Simulation summary

Compound & Method & Remark & Ea for solute diffusion [eV] \\
\hline
Sb solute in Cu under −1.5 GPa at T = 330 °C & PBEsol energies in the five-frequency model & positive pressure is hydrostatic tension & 1.80 \\